Simulation summary

We ran MACE-MPA-0 (machine-learned potential) on α-quartz germanium(IV) oxide(101̄1) (film 10.3 angstroms in thickness) and found that its surface energy γ is 1.2 J/m2.
When Sn_Pt in AlCuPt₂ (P4/mmm, #123) (1/16 substitution) is calculated with r2SCAN+rVV10, the density of states N(E) averaged over approximately EF ± 0.4 eV is 0.269 states/eV per atom.
When neutral Sn_Zn in Se₂SnZn (Pmmn, #59) (vs. pure elements, 32 atoms/cell) is calculated with r²SCAN, the E_form is 1.5 eV.
We ran HSE12s on AuPt (Pmmn, #59) and found that its average volume per atom is 16 Å³ per atom.
We ran r²SCAN on Ir₅Pt(101) (P4/mmm, #123) (film 10.6 angstroms in thickness) and found that its surface energy γ is 2.7 J/m2.
We ran r²SCAN on neutral V_Pd (next to 4 As) in As₄NiPd₃Zr₃ (Pm, #6) (33-atom simulation cell) and found that its average outward displacement of the defect's nearest neighbors is -0.085 Å and its largest displacement magnitude among host-lattice atoms is 0.125 Å.
When an atomically thin sheet of InNbO₃ (R3̄, #148) (layer count 4) is calculated with r2SCAN+rVV10, the calculated bandgap is 0.8 eV.
When neutral Geᵢ in C₇GeSi₆Sn₂ (R3m, #160) (vs. pure elements, 48 atoms/cell) is calculated with HSE06 (remark: doubtful: it includes the strain energy of another functional's geometry), the E_form is 2.3 eV.
We ran HISS on N₆ScY₅ (C2/m, #12) and found that its calculated bandgap is 1.6 eV.
We ran r²SCAN on neutral V_S (site 1 of 3) in ordered Mg₀.₂₅Cd₀.₇₅S₀.₇₅Se₀.₂₅ (P3m1, #156) (vs. pure elements, 32 atoms/cell) and found that its E_form is 4.0 eV.
We ran HSE06 on FrH₅Rb₄(100) (Immm, #71) (film 4.2 angstroms in thickness) and found that its surface energy γ is 0.2 J/m2.
When As₂GaPd₇ (I4/mmm, #139) is calculated with r²SCAN, the lattice parameter a is 3.967 Å and the lattice constant c is 20.17 Å.